unsupported 8-cation-layer (101) slab cleaved from ferroelectric o-HfO2 (Pca21), polar axis c, with 2 × (O replaced by 2 F) on each face per 36 Å² cell by r2SCAN+rVV10 (remark: not checked against measurements; the bare film is only metastable; it may have no barrier to the lower form; only metastable) => change in ionisation energy from the bare film (from the bulk band edge, mean of both faces) 2.42 eV